DFT results

Q: What does r2SCAN+D3(BJ) give for a (11-20)-oriented Mg5Zn surface (space group P-6m2) (thickness t = 4.7 Å) (remark: doubtful)?
A: The DOS within ~0.2 eV of EF is 0.538 states/eV per atom.

Task: estimate the optB86b-vdW result for InTi3 (space group Pmmn).
Answer: DOS within ~0.2 eV of EF 0.933 states/eV per atom

Q: What does optPBE-vdW give for a (11-20)-oriented Ga5Sr surface (space group P6/mmm) (thickness t = 11.4 Å) (remark: doubtful)?
A: The DOS within ~0.2 eV of EF is 0.518 states/eV per atom.

Q: What does PBEsol+SOC give for CaLaCo4As4 (space group P4/mmm)?
A: The DOS within ~0.2 eV of EF is 0.614 states/eV per atom, the maximum site-projected spin moment is 0.651 μ_B and the magnitude of the largest atomic orbital magnetic moment is 0.018 μ_B.